Calculated properties

Task: estimate the DFT (PBEsol) result for the point defect V<sub>S</sub><sup>0</sup> (site 2 of 2) in yttrium manganese zirconium sulfide (Y<sub>2</sub>MnZrS<sub>6</sub>) [R3] (30-atom cell).
Answer: net spin moment of the cell 13 μB and largest spin moment on one atom 4.015 μB

Q: What does r2SCAN meta-GGA give for a (001)-oriented film of MoIr<sub>2</sub> intermetallic (about 11 Å thick ({0001} on the underlying hexagonal axes), with Ni for the outermost Ir)?
A: The work function is 4.59 eV.

Task: estimate the DFT (PBEsol) result for a (001)-oriented ZnPd<sub>7</sub>Sb<sub>2</sub>As<sub>2</sub> surface [I4/mmm] (14.9 Å film).
Answer: surface energy 1.18 J/m²

Task: estimate the rev-vdW-DF2 result for the (110) surface of Nb5W3 [P4/mmm] (4.5 Å film).
Answer: density of states within about 0.2 eV of the Fermi level 1.394 states/eV per atom

Q: What does LAK give for tungsten aluminum indium oxide (W<sub>2</sub>AlInO<sub>8</sub>) [Pmmm] (remark: doubtful: it includes the strain energy of another functional's geometry)?
A: The formation energy is -2.23 eV per atom.

Task: estimate the LDA+U result for BaSrNiF6 [P3m1] (remark: doubtful).
Answer: mean electron effective mass 4.59 electron masses

Task: estimate the DFT (PBEsol) result for a (110)-oriented surface of CaAgGa<sub>4</sub> intermetallic [C2/m] (10.2 Å film).
Answer: calculated band gap 0.00 eV

Q: What does WC give for strontium calcium bismuth sulfide (Sr<sub>2</sub>Ca<sub>2</sub>Bi<sub>2</sub>S) [I4/mmm]?
A: The mean electron effective mass is 0.06 electron masses.